Simulation summary

Compound & Symmetry & System & Method & Remark & Result \\
\hline
Fe & Fm-3m & Li substituting for Fe, 1 in 27 & DFT (PBEsol) & doubtful & density of states N(E) averaged over approximately E$_F$ ± 0.4 eV 1.398 states/eV per atom; electron spin polarization in an energy window around E$_F$ 1.42 %; maximum site-projected spin moment 1.205 μB \\
YIr4Ge6 & I-42m & neutral Y interstitial, 33-atom cell & hybrid DFT (HSE06) & - & density of states N(E) averaged over approximately E$_F$ ± 0.4 eV 0.241 states/eV per atom \\